With HSE06 hybrid DFT, we obtain for a neutral native Ge interstitial in In4Ca3Ge2 (space group P31m, #157) (27-atom cell) a density of states N(E) averaged over approximately E_F ± 0.4 eV of 0.302 states/eV per atom.
With r2SCAN meta-GGA, we obtain for SnTiBa2O6 (space group Fm-3m, #225) a Θ_D (elastic) of 559.6 K.
Calculations on SnMnAg2Br6 (space group R-3, #148) with PBEsol+SOC yield a magnetization M of 0.5 μB per atom.
Calculations on B4PAs2Sb (space group Cm, #8) with r2SCAN meta-GGA yield a lattice constant a of 11.32 Å, a unit-cell parameter b of 3.417 Å and a unit-cell edge length c of 5.942 Å.